amorphous Ga-Zn oxide (Ga:Zn = 1:5), O atom (of a hydroxyl; neighbours Zn at 2.02 Å (which has 4 O), Zn at 2.10 Å (4 O), Zn at 2.10 Å (4 O); H at 0.968 Å; 0.97 Å from the defect) at an O vacancy holding two H (charge +2; as one H on metal and a hydroxyl; the missing O was bonded to 1 Ga and 3 Zn; nearest metals Ga at 1.8 Å, Zn at 1.9 Å, Zn at 2.5 Å, Ga at 3.2 Å and Zn at 3.2 Å) by HSE06 ΔSCF on r²SCAN geometries (remark: a learned potential made the glass; without the cell's charged background, about 0.2 eV higher per unit of positive charge) -> core-level O 1s binding-energy shift (relative to its element's mean in the defect-free film) 2.19 eV